| Crystal | Space group | System | Theory | Lowest direct HSE06+G0W0 bandgap with SOC [eV] | Smallest vertical gap relative to the band gap E_g, both from HSE06-based G₀W₀ with spin-orbit effects included [eV] |
|---|---|---|---|---|---|
| pyrite-type MgTe2 | - | start: HSE06 | G0W0@HSE06 (with r2SCAN's spin-orbit coupling added) | 2.22 | 0.00 |
| ZnAl2O4 spinel | Fd-3m | start: HSE06 | G0W0@HSE06 (with r2SCAN's spin-orbit coupling added) | 7.59 | 0.00 |